Rh7Pt (Fm-3m, No. 225), Ag-for-Pt substitution, on 1 of 4 sublattice sites by HSE -> substitutional energy 1.43 eV
La2Pd5Ge2 (P4/mmm, No. 123), neutral La monovacancy (12-fold site), relative to the pure elements, supercell of 36 atoms by PET-OMat-S (machine-learned potential) -> defect formation enthalpy ΔH_f 3.77 eV
NbPd8, (100) film, about 8 Å thick ({110} on the underlying cubic axes) by HSE -> density of states N(E) averaged over approximately E_F ± 0.2 eV 0.608 states/eV per atom
RbMnVCl6 (P312), (11-20) surface, 12.6 Å film by r²SCAN+rVV10 (remark: doubtful: it includes the strain energy of another functional's geometry) -> surface energy σ 0.20 J/m²